At the r²SCAN level, an O atom (bonded to 1 In, 1 Ga and 2 Zn; 2.57 Å from the defect) at an O vacancy holding two H (charge +2; as one H on metal and a hydroxyl; the missing O was bonded to 2 In and 1 Ga; nearest metals Ga at 1.7 Å, In at 2.3 Å, In at 2.9 Å, In at 3.3 Å and Zn at 3.4 Å) in amorphous multicomponent oxide with In, Ga and Zn cations in a mole ratio of 3:1:1 (remark: not checked against measurements; a learned potential made the glass; includes a lasting rearrangement of the glass; without the cell's charged background, about 0.2 eV higher per unit of positive charge; with the core hole its sign may differ) shows an initial-state O 1s binding-energy shift (relative to its element's mean in the defect-free film) of 0.36 eV and an initial-state O 1s binding-energy shift (relative to the same atom without the defect) of 0.16 eV. At the r²SCAN level, an O atom (bonded to 2 In and 1 Zn; 3.79 Å from the defect) at an O vacancy with one H 3.4 Å away (charge -1; as H on metal; the missing O was bonded to 2 Ga and 2 Zn; the metals nearest to the vacant site are Zn at 1.3 Å, Zn at 1.6 Å, Ga at 2.3 Å, In at 2.8 Å and Ga at 3.2 Å) in non-crystalline InGaZnO4 formed by cooling at 3 kelvin per picosecond (remark: not checked against measurements; a learned potential made the glass; it may ionize in a larger cell; metals trap two of the electrons, and in HSE06 such forms are almost never as stable as charge +1; without the cell's charged background, about 0.2 eV higher per unit of positive charge; with the core hole its sign may differ) shows an initial-state O 1s binding-energy shift (relative to its element's mean in the defect-free film) of -0.55 eV and an initial-state O 1s binding-energy shift (relative to the same atom without the defect) of -0.12 eV. At the r²SCAN level, an O atom (bonded to 3 Ga; 2.79 Å from the defect) at an O vacancy holding one H (charge -1; as H on metal; the missing O was bonded to 1 In and 3 Ga; nearest metals Ga at 1.7 Å, Ga at 1.9 Å, Ga at 2.2 Å, In at 2.5 Å and Ga at 3.4 Å) in non-crystalline In-Ga oxide of metal composition In:Ga = 1:2 (remark: not checked against measurements; a learned potential made the glass; it may ionize in a larger cell; metals trap two of the electrons, and in HSE06 such forms are almost never as stable as charge +1; without the cell's charged background, about 0.2 eV higher per unit of positive charge; with the core hole its sign may differ) shows an initial-state O 1s binding-energy shift (relative to its element's mean in the defect-free film) of -0.33 eV and an initial-state O 1s binding-energy shift (relative to the same atom without the defect) of 0.04 eV.